## Rh adatom (single) on Rh(111), top layer Rh_3Cu in composition
DFT (PBEsol) results
remark: the added element's arrangement is assumed
nearest-neighbour distance to Rh at the preferred adsorption site: 2.45 Å
h_ad at the global-minimum site (zero at the clean surface's outermost atom): 1.89 Å
Bader charge at the most stable site: 0.00 e
adatom spin moment magnitude (Hirshfeld) at the preferred adsorption site: 0.00 μ_B